Formula & Symmetry & Functional & RI (long-wavelength limit) & ε$_{inf}$ & Index of refraction at 589 nm & Long-wavelength Δn & Birefringence value (Δn) at λ = 589 nm & Abbe number \\
\hline
CaLaFeTiO6 & Pc & r2SCAN+U shifted to the HSE06 gap & 2.21 & 4.90 & 2.30 & 0.012 & 0.012 & 19 \\